CaNiN (space group P42/mmc, No. 131) by DFT-r2SCAN => formation energy -0.76 eV per atom
Ag2SnF7 (space group C2/c, No. 15) by r2SCAN+rVV10 => formation energy -2.00 eV per atom
Zn3WN4 (space group Pmn21) by DFT-r2SCAN => formation energy -0.41 eV per atom
wurtz-stannite Li2CdSiS4 by DFT-r2SCAN => formation energy -1.14 eV per atom
Ca2As (space group I4/mmm) by DFT-r2SCAN => formation energy -1.12 eV per atom
monoclinic NiWO4 by r2SCAN+U+rVV10 => formation energy -1.95 eV per atom [lab value: formation enthalpy = -270.9 kcal/mol (298 K)]
YCoAl2 (space group Cmcm) by DFT-r2SCAN => formation energy -0.49 eV per atom
AlB2-type TaB2 by DFT-PBEsol => formation energy -0.72 eV per atom [lab value: formation enthalpy = -51.7 kcal/mol (298 K)]
ZrTiCo (space group Imma) by DFT-r2SCAN => formation energy -0.21 eV per atom
δ-FeAl3Si2 (space group Pbcn, No. 60) by DFT-PBEsol => formation energy -0.30 eV per atom
Y2Ni12Ge7 (space group P-6, No. 174) by DFT-r2SCAN => formation energy -0.48 eV per atom
RbNaPbO3 (space group Cmcm) by r2SCAN+rVV10 => formation energy -1.42 eV per atom
V12FeSi3 (space group Pmmm, No. 47) by DFT-r2SCAN => formation energy -0.40 eV per atom
sigma-phase W, no spin by DFT-r2SCAN => formation energy 0.21 eV per atom
Hf3Te2 (space group I4/mmm) by r2SCAN+rVV10 => formation energy -0.71 eV per atom
CuMg2AlSe4 (space group I-42m, No. 121) by DFT-r2SCAN => formation energy -1.10 eV per atom